Calculated properties

When a (130)-oriented surface of BiMg$_2$O$_2$(AsO$_4$) (Cmcm) is calculated with band alignment in G0W0 (on r2SCAN's bands) (remark: about 0.6 eV less on a face of like energy), the G0W0 limiting barrier height from GaAs is 1.64 eV and the G0W0 conduction band offset relative to GaAs for the most stable surface is 1.64 eV.

When LiTl$_3$O$_2$(100) surface (C2/m) is calculated with band alignment in G0W0 (on r2SCAN's bands), the G0W0 limiting barrier height from GaAs is -0.38 eV.